Calculated properties

crystal & case & theory & remark & activation barrier [eV] & reverse barrier (from the adsorbed products) [eV] & overall barrier (largest rise from any state to a later one, desorption included) [eV] \\
\hline
amorphous SiO$_{2}$ with 4.1 × 10¹⁴ OH groups/cm² & reaction O-H* + O-Sn(OMe)3* → (O)2Sn(OMe)2* + MeOH (later ligand exchange; following O-H* + Sn(OMe)4 → O-Sn(OMe)3* + MeOH; the grafted Sn is bonded to one O and one OH of the surface), 1.45 nm² cell & HSE06-D3(BJ)//r2SCAN+rVV10 & r2SCAN+rVV10 missed its lab check on barriers; one patch of a glass that a learned potential made & 0.60 & 0.64 & 0.75 \\